First-principles data

| compound | system | theory | remark | result |
|---|---|---|---|---|
| added fluorine atom in amorphous Ta75Si25 | mean across simulation cells, at the energetically most favorable site | r²SCAN | a most stable site has a host atom moved to another place, and a lower one may have been missed; a learned potential made the glass | distance from F to the nearest host atom 2.11 Å; coordination number of F 4 |
| Si(100)-(2×1) with coadsorbed OH and H (one pair per dimer, all OH along one edge of the dimer row) | band of the Hf-O stretch of O bonded to Hf and Si (mixed with the motion of the slab's own bonds; Si-O stretch of O bonded to Hf and Si; one mode per cell) at the reacting site after the step O-H* + Hf(NEtMe)4 → O-Hf(NEtMe)3* + HNEtMe, 1.2 nm² surface cell | r2SCAN+rVV10 | not checked against measurements; the product may have lower forms | infrared intensity (per cell, field normal to the surface) 8.3 km/mol |